Computed values

Task: estimate the r²SCAN result for N substituting for C (next to 6 Ti) in Ti2W2AlC3 [P-6m2] (5.56% N).
Answer: a 3.051 Å, lattice parameter c 23.63 Å, mean distance between the dopant and its 6 nearest neighbours 2.119 Å and volume change per atom -0.125 %

Task: estimate the GGA-PBEsol result for Co3 La7 Y1 [#143].
Answer: a 7.678 Å and lattice parameter c 6.340 Å

Q: What does r²SCAN give for Se substituting for I in Rb2MgCl2I2 [I4/mmm] (1 in 10)?
A: The a is 5.135 Å, the lattice parameter c is 18.00 Å, the mean distance between the dopant and the closest atom is 2.647 Å and the volume change per atom is -0.653 %.

Q: What does r²SCAN give for Au1 Ca2 Pt1 [#38]?
A: The a is 4.477 Å, the b-axis lattice constant is 3.955 Å and the lattice parameter c is 10.79 Å.

Task: estimate the r²SCAN result for a S$_{Te}$ center in Be3 Te4 Zn1 [#215] (1/32 substitution).
Answer: a 5.752 Å, mean distance between the dopant and its 4 nearest neighbours 2.251 Å and volume change per atom -1.215 %

Q: What does r2SCAN+D3(BJ) give for a P$_{O}$ center in Ag1 C1 N1 O1 [#11] (1/8 substitution)?
A: The a is 3.799 Å, the b-axis lattice constant is 5.870 Å, the lattice parameter c is 5.718 Å, the mean distance between the dopant and the closest atom is 1.662 Å and the volume change per atom is 2.382 %.

Q: What does r²SCAN give for Co1 Ni1 Ta4 [#67]?
A: The a is 4.905 Å, the b-axis lattice constant is 8.701 Å, the lattice parameter c is 8.668 Å, the calculated density is 15.11 g/cm3, the mean nearest-neighbour distance is 2.550 Å and the average nearest-neighbor distance around Ta (CN = 15) is 2.978 Å.

Q: What does r2SCAN+D3(BJ) give for molybdenum-site vanadium (site 2 of 2) in Mo2 S6 Ti1 [#8] (1/6 substitution)?
A: The a is 12.18 Å, the b-axis lattice constant is 3.214 Å, the lattice parameter c is 9.579 Å, the mean distance between the dopant and its 6 nearest neighbours is 2.371 Å and the volume change per atom is -0.088 %.

Task: estimate the r²SCAN result for Au2 Co1 La5 [#55].
Answer: a 9.035 Å, b-axis lattice constant 12.84 Å, lattice parameter c 4.012 Å, calculated density 8.190 g/cm3, mean nearest-neighbour distance 2.895 Å and minimum distance between any two atoms 2.643 Å

Q: What does r²SCAN give for Ag2 Cu1 O4 P1 [#1]?
A: The a is 4.930 Å, the b-axis lattice constant is 4.939 Å and the lattice parameter c is 5.209 Å.

Q: What does r²SCAN give for ordered Hf$_{0.25}$Ti$_{1.75}$N [#44]?
A: The a is 6.108 Å, the b-axis lattice constant is 6.989 Å and the lattice parameter c is 7.128 Å.

Q: What does GGA-PBEsol give for an Er$_{W}$ center in wolframite-type MgWO$_4$ [#13] (1/4 substitution)?
A: The a is 4.714 Å, the b-axis lattice constant is 5.721 Å, the lattice parameter c is 5.031 Å, the mean distance between the dopant and its 6 nearest neighbours is 2.114 Å and the volume change per atom is 3.389 %.

Task: estimate the r²SCAN result for Co3 Fe2 Mn1 [#123].
Answer: a 2.841 Å, lattice parameter c 8.558 Å, calculated density 8.254 g/cm3, mean nearest-neighbour distance 2.444 Å and minimum distance between any two atoms 2.423 Å

Q: What does r2SCAN+D3(BJ) give for an As$_{Se}$ center (next to 3 Mo) in Mo3 Se6 Te2 Ti1 [#44] (1/12 substitution)?
A: The a is 3.405 Å, the b-axis lattice constant is 26.10 Å, the lattice parameter c is 5.923 Å, the mean distance between the dopant and its 3 nearest neighbours is 2.509 Å and the volume change per atom is -0.406 %.

Q: What does r²SCAN give for Ti$_3$AlN$_2$ MAX phase?
A: The a is 2.981 Å and the lattice parameter c is 18.48 Å.

Q: What does GGA-PBEsol give for a Si$_{Ga}$ center (site 2 of 3) in Au3 Ga4 Sb1 Sr2 [#21] (1/12 substitution) (remark: doubtful: the k-mesh, or the interpolation on it, may be too coarse)?
A: The a is 6.291 Å and the b-axis lattice constant is 6.320 Å.

Q: What does r²SCAN give for Co1 Ge1 Ti1 [#62]?
A: The a is 6.203 Å, the b-axis lattice constant is 3.779 Å and the lattice parameter c is 6.950 Å.

Q: What does r²SCAN give for Cu6Zn3Sn3S8Se4 [Cm]?
A: The a is 7.804 Å, the b-axis lattice constant is 7.748 Å and the lattice parameter c is 17.01 Å.

Q: What does r²SCAN give for an I$_{Te}$ center in F1 Na3 Te1 [#221] (1/8 substitution)?
A: The a is 4.707 Å, the mean distance between the dopant and its 12 nearest neighbours is 3.417 Å and the volume change per atom is 3.058 %.

Task: estimate the r²SCAN result for N4 Nb1 Ta2 Zr1 [#187].
Answer: a 3.002 Å, lattice parameter c 11.19 Å, calculated density 11.45 g/cm3, mean nearest-neighbour distance 2.208 Å and minimum distance between any two atoms 2.178 Å

Task: estimate the r2SCAN+rVV10 result for a Sb$_{Ge}$ center (site 4 of 4) in ordered GeS$_{0.25}$Se$_{0.75}$ [#4] (1/16 substitution).
Answer: a 7.450 Å, b-axis lattice constant 4.549 Å, lattice parameter c 11.54 Å, mean distance between the dopant and its 3 nearest neighbours 2.682 Å and volume change per atom 0.448 %

Task: estimate the r²SCAN result for S substituting for Se in Sc4As3Se [Cmmm] (1 in 4).
Answer: a 7.718 Å, b-axis lattice constant 10.91 Å, lattice parameter c 3.858 Å, mean distance between the dopant and its 6 nearest neighbours 2.715 Å and volume change per atom -0.760 %

Task: estimate the r²SCAN result for a Ge$_{Si}$ center in Cu2 Mg1 Si1 Te4 [#121] (1/4 substitution).
Answer: a 6.146 Å, lattice parameter c 11.84 Å, mean distance between the dopant and its 4 nearest neighbours 2.629 Å and volume change per atom 0.595 %

Task: estimate the r²SCAN result for Ca2 Pt3 Zn1 [#166].
Answer: a 5.557 Å and lattice parameter c 12.36 Å